First-principles data

Ba4Nb6O13 [I4mm] by DFT-r2SCAN -> computed band gap 0.00 eV
tetragonal InP3N6 [I-42d, No. 122] by DFT-HSE06 -> computed band gap 4.53 eV
hexagonal Be12GeSi8B3C9N3 [P63cm, No. 185] by DFT-HSE06 -> computed band gap 2.15 eV
cubic Zn3Al2Sn3As8 [I-43m, No. 217] by r2SCAN+rVV10 -> computed band gap 0.49 eV
Rb2AcF5 [Cmcm] by PBE0 -> computed band gap 8.19 eV
matlockite-type BiOBr by DFT-HSE06 -> computed band gap 3.04 eV; vs measured: band gap = 2.7 eV (matlockite, indirect, approximate value)
Na2Se [P63/mmc] by HSE06+D3 -> computed band gap 2.71 eV
monoclinic EuAg16Hg7Ge8Te16Se16 [P2, No. 3] by DFT-HSE06 -> computed band gap 0.59 eV